First-principles data

Q: What does HISS give for a (V_S + 2F) defect near the interface of amorphous HfO2 with a WS2 monolayer (1.5 Å from interface 1 in monolayer WS2) (remark: one site in one model; a metastable level in HSE06; includes a wider rearrangement of the stack; involves a charge at which the stack's own anions bond to each other; the same calculation in HSE06 missed its lab check)?
A: The transition level above valence band of monolayer WS2 (+2/+1) is 0.79 eV.